DFT results

r²SCAN gives cubic Cu₃CrTe₄ (space group No. 215) a heat of formation of -0.16 eV/atom.